Calculated properties

| compound | space group | system | method | remark | E_vac − E_HOMO [eV] |
|---|---|---|---|---|---|
| SnS2(10-10) surface | P-3m1, trigonal | 1T, 15.9 Å slab relaxed in the 1×1 in-plane cell, split between atomic planes 1.06 Å apart, S on both outer faces | r2SCAN+rVV10 | may be a surface state | 7.01 |
| Bi2Se3 | R-3m | (0001) surface, tetradymite structure, 19.6 Å slab, relaxed in the 1×1 cell, cut between atomic planes 2.80 Å apart, with Se outermost on both sides | r2SCAN+rVV10 | may be a surface state | 5.90 |